1. gaseous BMe(PH3), name: methyl(phosphine)boron: binary-encounter-Bethe (BEB) theory on G0W0 levels//ωB97X-D3(BJ) (remark: not checked against measurements; a ground state's spin is unsure) total ionisation cross section σ_ion for 8 eV electrons 0.358 Å², total ionisation cross section σ_ion for 10 eV electrons 1.12 Å², total ionisation cross section σ_ion for 12 eV electrons 1.75 Å², total ionisation cross section σ_ion for 15 eV electrons 2.94 Å², total ionisation cross section σ_ion for 20 eV electrons 5.60 Å², total ionisation cross section σ_ion for 30 eV electrons 8.97 Å²
2. V_O near the interfaces of SiO2 on polar-terminated Al0.25Ga0.75N, a-SiO2/Al0.25Ga0.75N(000-1) N-face, interface 2, 5.8 Å into the a-SiO2, site bonded to 2 Si, EF = E_VBM(Al0.25Ga0.75N), O2 molecule reference: HISS (remark: one site in one model; not checked against measurements) formation energy (q = 0) 5.65 eV
3. bare Rh(111), C atom (in C4CrO4; bonded to O and Cr, and to 2 Rh of the surface) of reacted Cr(CO)6 (split into C4CrO4 (on Rh) and 2 × CO (on Rh)), coverage 1.01 per nm²: r2SCAN ΔSCF on r2SCAN+rVV10 geometries (remark: its lab check passed, but had no case like this; other products may be lower) EB(C 1s) (EF = 0, calibrated to one experimental line) 285.14 eV
4. rhombohedral Bi2Se3 (R-3m), As on Bi's site: r2SCAN+rVV10 Bader charge on As for defect charge state q = 0 0.61 e
5. Ru(0001), with a quarter layer of O in hcp hollows (2×2), surface Ru atom (bonded to 9 Ru, and to F of the adsorbate; 1.2 Å below the adsorbate-free surface's top heavy atom; one of 2 alike) beside intact adsorbed TiF4, coverage 0.99 per nm²: r2SCAN+rVV10 (remark: a bond of the surface opens) length of the shortest ruthenium–ruthenium bond 2.57 Å, upper end of the Ru–Ru bond-length range 2.74 Å, Ru–F bond length to the adsorbate 2.16 Å
6. C-type yttrium oxide, substitutional Zr on the Y site complexed with the Y vacancy, charge -1, spin 1/2, on the Y site with 6 O at a mean 2.28 Å and the Y site with 6 O at a mean 2.28 Å, about C1 symmetry, nucleus: O with 4 Y at 2.26 to 2.37 Å, 2.76 Å from the atom with the most spin: HSE06 (remark: this charge is never the stable one) smallest-magnitude principal value of the ¹⁷O hyperfine tensor 1.28 MHz, ¹⁷O principal hyperfine coupling constant (middle by magnitude) 1.34 MHz, principal component of A(¹⁷O) with the largest absolute value -21.2 MHz, core-polarisation term of the isotropic ¹⁷O HFCC 6.24 MHz
7. a-InGaO (In:Ga = 1:2), Ga atom (bonded to 5 O; 3.89 Å from the defect) at an O vacancy holding one H (charge +1; as H on metal; the missing O was bonded to 1 In and 2 Ga; nearest metals Ga at 1.8 Å, Ga at 1.9 Å, In at 2.1 Å, Ga at 3.0 Å and Ga at 3.3 Å): r2SCAN (remark: not checked against measurements; a learned potential made the glass; without the cell's charged background, about 0.2 eV higher per unit of positive charge; with the core hole its sign may differ) Ga 1s XPS binding energy shift (initial-state approximation) referenced to the mean of all Ga sites in the defect-free film 0.16 eV, Ga 1s binding energy shift without final-state effects, relative to the same atom in the absence of the defect 0.38 eV
8. rock-salt magnesium oxide, substitutional Li on the Mg site complexed with substitutional N on the O site, charge +3, spin 1/2, about Cs symmetry, nucleus: Mg with 5 O at 1.95 to 2.14 Å and 1 N at 2.34 Å, 2.34 Å from the atom with the most spin, mean of 2 alike: r2SCAN on HSE06 geometries (remark: the isotropic part lacks core polarization) ²⁵Mg isotropic hyperfine coupling constant 1.38 MHz, ²⁵Mg axial hyperfine parameter b (A∥ = a + 2b) 0.16 MHz
9. monoclinic hafnium oxide (#14), substitutional Al on the Hf site complexed with substitutional Nb on the Hf site, charge -1, spin 1/2, about C1 symmetry, nucleus: Hf with 7 O at 2.04 to 2.26 Å, 3.47 Å from the atom with the most spin: HSE06 atomic spin population (Voronoi partitioning) 0.004 electrons, integrated d spin density inside the atomic PAW sphere 0.003 electrons
10. amorphous 5:1:3 indium-gallium-zinc oxide, O atom (bonded to 1 In and 3 Zn; 3.33 Å from the defect) at interstitial H (charge -1; as a hydroxyl; nearest metals Zn at 2.5 Å, Zn at 2.8 Å, In at 2.8 Å, In at 2.8 Å and Zn at 2.8 Å): LAK on r2SCAN geometries (remark: such values missed their lab check; a learned potential made the glass; it may ionize in a larger cell; metals trap two of the electrons, and in HSE06 such forms are almost never as stable as charge +1; includes a lasting rearrangement of the glass) electric quadrupole coupling constant C_Q of the O-17 nucleus -2.76 MHz
11. amorphous In-Ga-Zn oxide (In:Ga:Zn = 2:1:1), O atom (neighbours Ga at 1.87 Å (which has 4 O), In at 2.14 Å (6 O), In at 2.24 Å (5 O), In at 2.32 Å (4 O); 2.65 Å from the defect) at an O vacancy with one H 2.9 Å away (charge -1; as H on metal; the missing O was bonded to 2 In, 1 Ga and 1 Zn; the metals nearest to the vacant site are Ga at 1.6 Å, In at 1.9 Å, Zn at 2.3 Å, In at 2.3 Å and Zn at 3.0 Å): r2SCAN (remark: such values missed their lab check; a learned potential made the glass; it may ionize in a larger cell; metals trap two of the electrons, and in HSE06 such forms are almost never as stable as charge +1) electric quadrupole coupling constant C_Q of the O-17 nucleus -2.33 MHz, asymmetry parameter of the nuclear quadrupole interaction 0.86
12. surface reaction Si3H8* → SiH3SiHSiH3* + H* on the (110) face of CsCl-type RuSi with mixed Ru–Si termination and 3.1 preadsorbed PF3 per nm², simulation cell of 0.97 nm² in the surface plane: harmonic transition-state theory on r2SCAN+rVV10//rev-vdW-DF2 (remark: the same calculation in rev-vdW-DF2 missed its lab check on clean surfaces' barriers; an adsorbate has partly split; it may split as it lands) log10(kf/s⁻¹) at 200 °C 6.4, log10(kf/s⁻¹) at 300 °C 7.5, log10(kf/s⁻¹) at 400 °C 8.3